First-principles data

monoclinic InGaAlP3 (Cm) by GFN1-xTB (tight binding) → bulk modulus 72 GPa
orthorhombic HfZr2VN4 (Pmm2) by PET-OMat-S (machine-learned potential) → bulk modulus 234 GPa
wurtzite cadmium monosulfide by PBE+rVV10L → bulk modulus 57 GPa; vs observed: bulk modulus 59 GPa
rhombohedral CaBi2SnO6 (R-3) by SevenNet-l3i5 (machine-learned potential) → bulk modulus 73 GPa